Compound & System & Method & Remark & Stable charge across the gap of Si0.75Ge0.25 [e] \\
\hline
a Si dangling bond (backed by three O) with As in place of the Si near the interface of SiO2 on Si0.75Ge0.25(110) strained to Si & 4.3 Å into the amorphous SiO2 from interface 2 & DFT-r2SCAN & one site in one model; shallow levels aren't counted & 0.00 \\
Hf on Si's site near the interface of pseudomorphic Si0.75Ge0.25 on Si(001) & Δz = 2.0 Å into Si from interface 1, site with coordination 4 (all Si) & TASK & one site in one model; shallow levels aren't counted & 0.00 \\
near-interfacial H_i defect in a heterostructure of HfO$_{2}$/SiO$_{2}$ on Si$_{0.75}$Ge$_{0.25}$(001) epitaxially strained to Si & d = 1.3 Å from interface 1 (upper Si$_{0.75}$Ge$_{0.25}$(001)/a-SiO$_{2}$ interface) into amorphous SiO$_{2}$, q = +1: 1 Si neighbours, q = -1: 1 Si neighbours & TASK & one site in one model; shallow levels aren't counted & -1 \\